[r2SCAN+rVV10] Ga2MgSeTe3 in P1: elastic constant C44 = 27.7 GPa, elastic constant C55 = 27.7 GPa, elastic constant C66 = 22.3 GPa, elastic constant C14 = 1.2 GPa, elastic constant C15 = -3.6 GPa, elastic constant C16 = 3.2 GPa
[r2SCAN+U] olivine-type AsLiMnO4: elastic constant C44 = 32.1 GPa, elastic constant C55 = 41.7 GPa, elastic constant C66 = 38.1 GPa
[DFT (r2SCAN)] AlLaSe2 in Pm: elastic constant C11 = 91.1 GPa, elastic constant C12 = 43.1 GPa, elastic constant C13 = 37.4 GPa, elastic constant C22 = 107 GPa, elastic constant C23 = 38.9 GPa, elastic constant C33 = 121 GPa
[r2SCAN+U] CaMnO2 in Pmmn: elastic constant C44 = 72.7 GPa, elastic constant C55 = 45.0 GPa, elastic constant C66 = 77.0 GPa